According to rev-vdW-DF2, Ti on W's site in free-standing monolayer WSe2 (2H) under 2% biaxial compression (remark: such values missed their lab check) has a (-2/-1) thermodynamic transition level above the valence band edge of 1.42 eV, a (-2/-1) thermodynamic transition level below the conduction band edge of 0.13 eV and a (-1/-2) charge transition level relative to the vacuum level of -3.82 eV.

According to r²SCAN on r²SCAN+rVV10 geometries, the reaction Al-O + HF → Al-F + H-O of one molecule with one Al-O bond in a-LaAlO3 (reaction at Al in 4-fold O coordination, cleaving a representative 1.79 Å bond to O that is linked to 2 Al and 1 La at 93° and 126° to the cleaved bond) (remark: the same calculation in r2SCAN+rVV10 missed its lab check on reaction energies; a learned potential made the glass; other bonds change too; the search is unsure in glasses with a metal; the molecule falls apart with no barrier; the attacked bond doesn't fully break; includes a lasting rearrangement of the glass) has a product-state energy with the free molecule plus empty glass as the zero of energy (negative = more stable) of -0.61 eV.

According to PBEsol on r²SCAN geometries, vacancy-mediated Zn diffusion in cubic Ni3Si (#221) (at a Ni lattice site with a paired Ni vacancy, rich limits bounded by the pure elements or by spontaneously forming vacancies, no competing compounds included) (remark: the same calculation in r2SCAN missed its lab check; an upper bound; diffusion in real samples may be far faster) has an activation energy for diffusion including vacancy formation in the nickel-rich limit of 2.65 eV and an activation energy for diffusion including vacancy formation in the silicon-rich limit of 1.94 eV.

At the HISS level, a Ga vacancy with added H near the interface of Al2O3 on GaN(0001) (3.4 Å into the GaN from interface 1, the Ga face, (0001), of GaN against Al2O3) (remark: one site in one model; the defect moves or rebonds away from this site; includes a wider rearrangement of the stack; the same calculation in HSE06 missed its lab check) shows an E(+4/+3) − EV, with EV of GaN of 0.94 eV and an E(+3/-1) − EV, with EV of GaN of 1.93 eV.